Simulation summary

r2SCAN+rVV10//rev-vdW-DF2 predicts that the H*-assisted removal of one ligand from Ru(acac)2* as Hacac* to leave Ru(acac)* on Ru(0001) (Hacac: acetylacetone (enol), acac: acetylacetonate) (remark: this method puts whole depositions too far uphill) has a ΔE of reaction with adsorbates at infinite separation of 1.00 eV.